Al2ZnGeN4 (I-42m, #121) by HSE06 hybrid DFT → calculated band-gap energy 4.2 eV